DFT results

amorphous SiO₂ with 4.1 OH/nm², reaction O-H* + (O)2MoCl3* → (O)3MoCl2* + HCl (later ligand exchange; following O-H* + MoCl5 → O-MoCl4* + HCl and then O-H* + O-MoCl4* → (O)2MoCl3* + HCl; the grafted Mo is bonded to two O of the surface), surface supercell of 1.45 nm² / r²SCAN+rVV10 (remark: one patch of a glass that a learned potential made) / bond distance of the new Mo-O bond in the product state: 2.07 angstrom
free pair of neutral carbon and argon atoms, lowest state found, φ defined by V(r) = (Z_1Z_2e²/4πε_0r)φ(r) / scalar-relativistic r²SCAN (remark: not checked against measurements) / interatomic screening function at 0.8 Å separation: 0.0382 / interatomic screening function at 0.9 Å separation: 0.0256 / interatomic screening function at 1 Å separation: 0.0170 / interatomic screening function at 1.1 Å separation: 0.0113 / interatomic screening function at 1.2 Å separation: 0.00753 / interatomic screening function at 1.3 Å separation: 0.00510
silicon on the Al sublattice at the Σ3 (112)[11̄0] symmetric tilt grain boundary in RuAl with the CsCl structure, 4.59 solute atoms/nm² / PBEsol + Landauer transport (remark: the same calculation in r2SCAN missed its lab check on pure metals' clean boundaries; the solute hardly binds there; the solute's site lies off the boundary plane; may not be converged) / excess specific resistance relative to the clean boundary: 0.076 fΩ m² / ASR (area-specific resistance): 0.698 fΩ m² / R̄: 48.8 % / conductance per area from the Landauer formula: 0.6998 ×10¹⁵ S/m²
clean Cu(111), reaction Ru(dmbd)(CO)3 → Ru(dmbd)(CO)2* + CO* (Ru(dmbd)(CO)3 = tricarbonyl(2,3-dimethylbutadiene)ruthenium) at a full inhibitor layer of acetic acid (bound by AcOH → C2H3O2* + ½ H2; 6.7 per nm²), less one molecule per cell,, supercell area of 1.48 nm² / optB88-vdW//r²SCAN+rVV10 (remark: not checked against measurements; a product has no bond to the surface, and might desorb; a surface atom is drawn up, over an unknown barrier) / E(adsorbed products) − E(separated reactants): 0.50 eV